Simulation summary

CuCdHgGaSe4 (space group C2, no. 5) by TASK -> calculated E_gap 0.64 eV
CrTi2NbN4 (space group P2/m, no. 10) by HSE06 -> calculated E_gap 0.00 eV
Na2ThAg2Se4 (space group C2/m) by HSE06 -> calculated E_gap 2.01 eV
CsMgInAs2 (space group C2/m) by HSE06 -> calculated E_gap 1.35 eV